Computed values

At the SevenNet-l3i5 (machine-learned potential) level, SnCdK<sub>2</sub>S<sub>4</sub> [C2] shows a modulus of rigidity (Hill average) of 8.90 GPa, a modulus of elasticity (Hill average) of 23.33 GPa, a Poisson's ratio (Voigt–Reuss–Hill average) of 0.311, a longitudinal sound speed in the polycrystalline material of 3.271 km/s, a transverse acoustic velocity v<sub>T</sub> in polycrystalline form of 1.713 km/s and a θ<sub>D</sub> from the mean sound velocity of 183.7 K. According to hybrid DFT (HSE06), GaAlAsBi [R3m] has a theoretical electronic band gap of 0.00 eV. At the DFT (r2SCAN) level, Al<sub>4</sub>Ga<sub>3</sub>Zn [Imm2] shows an electronic density of states near the Fermi level (within about 0.2 eV) of 0.336 states/eV per atom. According to DFT (PBEsol), Cu<sub>4</sub>Ca<sub>4</sub>SbAs<sub>3</sub> [I4mm] has a lowest ω<sub>opt</sub>(Γ) (< 0 if imaginary) of 69.75 1/cm.